First-principles data

HSE06-D3(BJ)//r2SCAN+rVV10 gives tetrakis(dimethylamido)hafnium adsorbed on a full inhibitor layer of 1,2,4-triazole (bound by triazole + OH* → C2H2N3* + H2O; 3.4 per nm²) on a-SiO2 (4.1 OH/nm²) (1.45 nm² cell) (remark: not checked against measurements; one patch of a glass that a learned potential made; the slab has a lower form) an adsorption energy for molecular (undissociated) adsorption, negative if favorable of -0.98 eV.